First-principles data

DFT (r2SCAN) predicts that intermetallic Ca<sub>2</sub>MnIr<sub>3</sub> in R-3m has a Mn 3d orbital occupancy per atom of 5.6, a centroid of the occupied Mn 3d PDOS (E<sub>F</sub> = 0) of -3.00 eV, an Ir 5d orbital occupancy per atom of 8.3 and a centroid of the occupied Ir 5d PDOS (E<sub>F</sub> = 0) of -2.55 eV. DFT (r2SCAN) predicts that niobium phosphide (Nb<sub>12</sub>P<sub>7</sub>) in P-6 has a mean atoms-in-molecules (AIM) charge on Nb of 0.90 e and a mean atoms-in-molecules (AIM) charge on P of -1.54 e. DFT (r2SCAN) predicts that IrCu5Zn6 in Cmmm has an imaginary part of the interband dielectric function at 0.5 eV of 120, an imaginary part of the interband dielectric function at 0.75 eV of 81, an imaginary part of the interband dielectric function at 1 eV of 54, an imaginary part of the interband dielectric function at 1.25 eV of 31, an imaginary part of the interband dielectric function at 1.5 eV of 19 and an imaginary part of the interband dielectric function at 2 eV of 11. DFT (r2SCAN) gives intermetallic Y<sub>2</sub>ZnGa<sub>3</sub> in P3m1 a plasma frequency of 4.14 eV, a Fermi-surface rms average of v<sub>F</sub> of 5.34 ×10⁵ m/s, a ρ<sub>0λ</sub> product of 16.3 ×10⁻¹⁶ Ω m², a lowest plasma frequency ω<sub>p</sub> of 4.07 eV, a largest principal plasma frequency of 4.18 eV and a ρ × λ (best axis) of 16.0 ×10⁻¹⁶ Ω m².